First-principles data

Compound	System	Method	Remark	Result
O-Co(C5H5)*-modified a-HfO2 (6.7 OH per square nanometre), the chemisorbed product of O-H* + CoCp2 → O-Co(C5H5)* + CpH	H2 adsorbed, surface cell area 1.19 nm², p = 10 Pa	transition-state theory on optB88-vdW//r2SCAN+rVV10	not checked against measurements; one patch of a glass that a learned potential made; the precursor's own reaction is doubtful; the reference surface relaxed to a lower form	log10 of the equilibrium fractional coverage by the intact molecule, ignoring reactions (250 °C) -7.3
bare TiN(100)	reaction CH3O3S* + H2 → MeSO3H + H* at a full inhibitor layer of methanesulfonic acid (bound by MeSO3H → CH3SO3* + ½ H2; 5.6 per nm²), 1.78 nm² cell, gas at 10 Pa	transition-state theory on rev-vdW-DF2//r2SCAN+rVV10	r2SCAN+rVV10 missed its lab check on layers' densities and losses	log10 of the net rate per site in s⁻¹, ignoring competing reactions (150 °C) -28.3; log10 of the net rate per site in s⁻¹, ignoring competing reactions (250 °C) -22.3; log10 of the net rate per site in s⁻¹, ignoring competing reactions (350 °C) -18.3; log10 of the net rate per site in s⁻¹, ignoring competing reactions (450 °C) -15.4
α-cristobalite SiO2(101) with 4.9 Cl per nm²	reaction MoOCl4 → MoOCl4* (with its Mo=O added across a bond of the surface's Si, which opens), 1.63 nm² cell, gas at 10 Pa	transition-state theory on HSE06-D3(BJ)//r2SCAN+rVV10	r2SCAN+rVV10 missed its lab check on sticking probabilities; the product can fall back, so it assumes a further step that takes 1 s; with estimated vibrations	log10 of the net rate per site in s⁻¹, ignoring competing reactions (150 °C) -33.2; log10 of the net rate per site in s⁻¹, ignoring competing reactions (250 °C) -29.5; log10 of the net rate per site in s⁻¹, ignoring competing reactions (350 °C) -27.0; log10 of the net rate per site in s⁻¹, ignoring competing reactions (450 °C) -25.1
bare W(110)	H2O adsorbed on a full inhibitor layer of octylphosphonic acid (bound by OctPO3H2 → PC8H18O3* + ½ H2; 5.4 per nm²), 1.48 nm² cell, gas at 10 Pa	transition-state theory on r2SCAN+rVV10	this method missed its lab check on layers' densities and losses	log10 of the equilibrium fractional coverage by the intact molecule, ignoring reactions (250 °C) -7.7
Ru (10-10), bare	HfCl4 adsorbed on a full inhibitor layer of (dimethylamino)trimethylsilane (bound by SiMe3(NMe2) → SiC5H14N* + ½ H2; 2.2 per nm²), surface cell area 0.92 nm², p = 10 Pa	transition-state theory on optB88-vdW//r2SCAN+rVV10	not checked against measurements; it binds more strongly between the inhibitors; its electronic state is in doubt; r2SCAN+rVV10's magnetism here may be an artefact; with estimated vibrations	log10 of the equilibrium fractional coverage by the intact molecule, ignoring reactions (250 °C) -5.5
bare Cu(111)	reaction C8H20NSi* + H2O → SiMe2(nBu)(NMe2) + OH* at a full inhibitor layer of butyl(dimethylamino)dimethylsilane (bound by SiMe2(nBu)(NMe2) → SiC8H20N* + ½ H2; 1.3 per nm²), 1.48 nm² cell	optB88-vdW//r2SCAN+rVV10	r2SCAN+rVV10 missed its lab check on layers' densities and losses	activation barrier (from the adsorbed state) 1.21 eV; transition-state energy (relative to the separated reactants) 0.79 eV; reaction energy (from the separated reactants to the adsorbed products) -0.79 eV; reaction energy (from the separated reactants to the separated products) 0.55 eV; desorption energy of the gaseous product 1.34 eV